Computed values

| Crystal | Space group | Case | Method | Computed ε(lowest unoccupied) − ε(highest occupied) [eV] |
|---|---|---|---|---|
| AgH2SO5 | P-1, triclinic | neutral Ag vacancy (site 2 of 2), 36-atom cell | DFT-PBEsol | 0.118 |